Task: estimate the GGA-PBEsol result for Sc2HfAlN (scandium hafnium aluminum nitride) [P4/mmm].
Answer: resistivity ρ at 300 K 22.9 μΩ cm

Task: estimate the GGA-PBEsol result for intermetallic WRu2Cu [Pmmm].
Answer: resistivity ρ at 300 K 19.3 μΩ cm